Computed values

W interstitial in hydrogenated amorphous silicon (a-Si:H, 10 at.% H), net charge +1, mean of per-cell minimum-energy sites / DFT (r2SCAN) (remark: this method missed its lab check; a learned potential made the glass; charge or spin leaves the guest in some cells) / nearest-neighbour distance from W: 2.20 angstrom
an extra W atom in amorphous HfO2, charge +5, mean over cells' lowest sites / DFT (r2SCAN) (remark: this method missed its lab check; a learned potential made the glass) / nearest-neighbour distance from W: 1.83 angstrom
an extra W atom in hydrogenated amorphous carbon (a-C:H) with 36% H, charge 0, mean over cells' lowest sites / DFT (r2SCAN) (remark: this method missed its lab check; the glass is a bond-switching model; an electronic state is unsure) / nearest-neighbour distance from W: 2.06 angstrom